Simulation summary

## MgHgZnF₆ in No. 163
r2SCAN meta-GGA results
field gradient Vzz (Mg): 0.43 ×10²¹ V/m²
field gradient's asymmetry (Mg): 0.00
quadrupole coupling size (Mg): 2.06 MHz
highest NQR line (Mg): 0.617 MHz
field gradient Vzz (Zn): 1.66 ×10²¹ V/m²
field gradient's asymmetry (Zn): 0.00

## Cs₂LiGeBr₅ in No. 36
r2SCAN+rVV10 results
volume: 34.5 Å³/atom

## FeV₂Se₅ in No. 63
r2SCAN+rVV10 results
states at the Fermi level per eV per atom of its element (Fe 3d): 0.47
states at the Fermi level per eV per atom of its element (V 3d): 0.71
states at the Fermi level per eV per atom of its element (Se 4p): 0.23

## Ba₄Pu₃MoO₁₂ in No. 2
r2SCAN+U results
volume: 16.2 Å³/atom